First-principles data

Q: What does HISS give for a neutral missing Ni atom in AgAl4CoNi2 [No. 123] (calculated in a cell of 32 atoms)?
A: The density of states within about 0.4 eV of the Fermi level is 0.194 states/eV per atom, the spin polarisation near the Fermi level is -9.50 %, the net spin moment of the cell is 6.468 μB and the largest spin moment on one atom is 1.571 μB.

Q: What does DFT (LDA) give for Pd substituting for Nb in 2H-NbSe2 [P63/mmc] (1 in 8) (remark: doubtful: the cells may differ in a second way, such as a distortion that only some of them made, so their differences needn't come from the stated change)?
A: The density of states within about 0.4 eV of the Fermi level is 0.509 states/eV per atom.

Q: What does DFT-PBEsol give for a neutral As-on-S antisite (site 1 of 2) in As3PS4Y8 [No. 166] (calculated in a cell of 32 atoms)?
A: The density of states within about 0.4 eV of the Fermi level is 0.295 states/eV per atom.

Q: What does hybrid DFT (HSE06) give for a neutral missing vanadium atom in a sheet of HfS2Se2V (calculated in a cell of 36 atoms)?
A: The density of states within about 0.4 eV of the Fermi level is 0.165 states/eV per atom, the spin polarisation near the Fermi level is 8.89 %, the net spin moment of the cell is 4.936 μB and the largest spin moment on one atom is 1.613 μB.

Task: estimate the DFT-PBEsol result for a Zr dopant on a Ti site in Cr4TaTi [No. 216] (1 out of 4).
Answer: density of states within about 0.4 eV of the Fermi level 0.782 states/eV per atom

Task: estimate the DFT (r2SCAN) result for an Al dopant on a Sn site in Bi2SnY4 [No. 122] (1 out of 4).
Answer: density of states within about 0.4 eV of the Fermi level 0.830 states/eV per atom

Q: What does TM give for MgO4Ru [No. 30]?
A: The density of states within about 0.4 eV of the Fermi level is 0.639 states/eV per atom.

Q: What does vdW-DF3-opt2 give for Ba3Rh4Sn4 [No. 121]?
A: The density of states within about 0.4 eV of the Fermi level is 0.562 states/eV per atom.

Task: estimate the vdW-DF result for a neutral Pd-on-In antisite in La2Pd2In [P4/mbm] (30-atom cell).
Answer: density of states within about 0.4 eV of the Fermi level 0.650 states/eV per atom

Q: What does N12 give for a Ga dopant on an In site in Ag2InSSe2 [No. 9] (1 out of 6)?
A: The density of states within about 0.4 eV of the Fermi level is 0.557 states/eV per atom.

Task: estimate the DFT-PBEsol result for a Ta dopant on a W site in ordered W0.25Mo0.75 [No. 10] (1 out of 8).
Answer: density of states within about 0.4 eV of the Fermi level 0.600 states/eV per atom

Q: What does vdW-DF-cx give for NiSr2 [No. 2]?
A: The density of states within about 0.4 eV of the Fermi level is 0.875 states/eV per atom.

Q: What does DFT (r2SCAN) give for a neutral Ga-on-Zn antisite in ordered Mg0.75Zn0.25Ga [No. 2] (calculated in a cell of 32 atoms)?
A: The density of states within about 0.4 eV of the Fermi level is 0.333 states/eV per atom.

Task: estimate the optB88-vdW result for ordered MgRh2Sn0.5Ge0.5 [No. 123].
Answer: density of states within about 0.4 eV of the Fermi level 0.468 states/eV per atom

Task: estimate the DFT (r2SCAN) result for Cu10I2Sn5Te13 [No. 1] (pair in the far arrangement) (remark: doubtful: the average over energy may be far from the value at the Fermi level itself, and can even change the other way).
Answer: density of states within about 0.4 eV of the Fermi level 0.307 states/eV per atom

Q: What does DFT-PBEsol give for a Lu dopant on an Y site in NiRuY2 [No. 123] (1 out of 16)?
A: The density of states within about 0.4 eV of the Fermi level is 0.465 states/eV per atom.